With DFT (r2SCAN), we obtain for Ti5NiMg2N8 (C2/m, #12) a V/N of 9.5 Å³ per atom.

Calculations on Ti5VCrBi (R3m) with DFT (PBEsol) yield a heat of formation of 0.03 eV per atom.

Calculations on wurtzite AlN (P63mc) with the RPA on two polymorphs yield a change in the energy above the starting phase on going from DFT to RPA of 0.0 meV/atom and an energy with respect to the starting phase in the random-phase approximation of 0.0 meV/atom.

With r2SCAN+U, we obtain for CoPrO3 (Pnma, #62) a theoretical density of 7.22 g/cm³ and a formation energy ΔEcp relative to the most competing phases of -32 meV/atom. In experiments on it, the density is 7.575 g/cm³ (perovskite, from unit-cell volume).